DFT results

1. Au3CuAg2 [No. 12]: rev-vdW-DF2 average DOS within approximately ±0.2 eV of the Fermi level 0.262 states/eV per atom
2. YScP2 [No. 166]: WC computed energy gap 0.0 eV
3. TiAuGa2 [No. 123], with the lattice vectors of TiAuAl2: HSE06 lowest zone-centre optic mode frequency (negative when imaginary) 87.96 cm⁻¹
4. BaCu3B2 [P6/mmm]: PET-MAD-S 1.6 (machine-learned potential) E_form 0.3 eV/atom